Computed values

| compound | space group | case | functional | remark | result | measured |
|---|---|---|---|---|---|---|
| ZnAu<sub>2</sub>Cu | #119 | - | r2SCAN+rVV10 | - | volume 15.0 Å³/atom | - |
| Lu3Ag2Al | P-3m1 | - | DFT-PBEsol | without LO-TO splitting | highest zone-center phonon frequency 246 cm-1 | - |
| Sn<sub>2</sub>CdSrP<sub>4</sub> | #82 | - | MN15-L | - | mean electron effective mass 0.13 m_e | - |
| LaGe<sub>5</sub> | #71 | - | hybrid DFT (HSE06) | - | density of states within about 0.2 eV of the Fermi level 0.352 states/eV per atom | - |
| HfZnN<sub>2</sub> | #122 | - | DFT (r2SCAN) | - | mean electron effective mass 0.61 m_e | - |
| InAuMg<sub>4</sub> | #97 | - | DFT-PBEsol | without LO-TO splitting | highest zone-center phonon frequency 255 cm-1 | - |
| PtRhIrTi | #47 | - | PET-OMAD-S (machine-learned potential) | - | formation energy -0.77 eV/atom | - |
| RhYGe<sub>3</sub> | #107 | - | DFT (LDA) | - | density of states within about 0.2 eV of the Fermi level 0.289 states/eV per atom | - |
| IrKS<sub>2</sub> | #160 | - | DFT-PBEsol | - | formation energy -0.77 eV/atom | - |
| TlSe-type InGaTe2 | I4/mcm | +2% biaxial strain in the (110) plane | hybrid DFT (HSE06) | - | volume 31.5 Å³/atom | - |
| VNbN<sub>2</sub> | #25 | superlattice with 3/3 periodicity | DFT-PBEsol | - | mean distance from V to its 6 nearest neighbours 2.102 Å | - |
| PdMn<sub>2</sub>V<sub>3</sub> | #123 | - | PET-OMat-S (machine-learned potential) | - | volume 12.8 Å³/atom | - |
| Ge6S5Se | C2/m | - | DFT (LDA) | - | shear modulus (Hill average) 56.03 GPa; Young's modulus (Hill average) 134.3 GPa; Poisson's ratio (Hill average) 0.199; longitudinal speed of sound in a polycrystal 5.497 km/s; transverse speed of sound in a polycrystal 3.370 km/s; elastic Debye temperature 415.5 K | - |
| bct Si | #139 | - | PBEsol0 | - | calculated smallest direct gap 1.560 eV | Si (Fd-3m): smallest direct gap 3.3 eV (approximate direct optical transition threshold) |
| Al3InN2PAs | Cm | - | PET-OMat-S (machine-learned potential) | - | highest zone-centre vibration of the computed cell 623.6 cm⁻¹; energy of mixing from In4N2PAs and Al4N2PAs in the Cm structure 81.28 meV/atom | - |
| Al<sub>3</sub>RhS<sub>6</sub> | #148 | under uniaxial strain of +1.6% in the [0001] direction, other dimensions fixed | hybrid DFT (HSE06) | - | calculated smallest direct gap 2.150 eV | - |